Computed values

With PBEsol, we obtain for ScPb3Se4 (space group Pm-3m, no. 221) (remark: doubtful: the cell and its end members may not have kept one structure) an energy of mixing from ScSe and PbSe in the Fm-3m structure of 147.2 meV/atom.

Calculations on LaYS2 (space group P4/mmm, no. 123) with PET-OMAD-S (machine-learned potential) yield a bulk modulus of 96 GPa.

With PBEsol, we obtain for MgZnO2 (space group P-4m2) (-1.6% biaxial strain in the (100) plane) a lattice constant c of 4.409 Å, a density of 4.352 g/cm³, a mean distance to the nearest neighbour of 1.958 Å, a shortest distance from Zn to its first shell of neighbours of 1.967 Å, a longest distance from Zn to its first shell of neighbours of 1.970 Å and a strain normal to the (100) plane of 1.439 %.

Calculations on CuRh (space group P-3m1, no. 164) with PBEsol yield a resistivity times mean free path, ρλ (in the basal plane) of 6.146 10⁻¹⁶ Ω m² and a resistivity times mean free path, ρλ (along c) of 7.881 10⁻¹⁶ Ω m².